monoclinic HfO2 [P21/c], Ba on Hf's site next to W on Hf's site, charge -2, spin 1, about C1 symmetry, nucleus: O with 1 W at 1.97 Å, 1 Hf at 2.01 Å and 1 Ba at 2.56 Å, 1.97 Å from the atom with the most spin by r²SCAN on HSE06 geometries => nuclear quadrupole coupling constant of ¹⁷O -2.96 MHz, spin-up minus spin-down electron count in the atom's Voronoi cell 0.069 electrons